Computed values

Q: What does r2SCAN+rVV10 give for a freestanding sheet of triclinic MnSb2F12 [P-1] (2-layer stack)?
A: The cleavage energy is 0.3 J m⁻².